Computed values

When Mo2Fe in P-3m1, #164 (P-3m1 ordered phase, 42% dissimilar pairs) is calculated with PBEsol, the magnetization M is 0.7 Bohr magnetons per atom.
We ran r2SCAN+rVV10 on ZnMgO2 in P3m1, #156 ((0001) plane strained biaxially by +1.6%) and found that its CBM effective mass is 0.31 m0.
We ran PET-OMat-S (machine-learned potential) on cuprite cuprous oxide (+3% strain applied along the [111] axis) and found that its ΔE vs. the undeformed cell is -1.162 meV atom⁻¹ and its uniaxial stress (tension positive) is -0.326 GPa.
We ran PBEsol on Co2VGe in Fm-3m, #225 (at 8 GPa) and found that its magnetization M is 0.7 Bohr magnetons per atom.